Computed values

r²SCAN predicts that cubic AgAsO3 (331) (Fd-3m) has a surface energy of 0.80 J/m².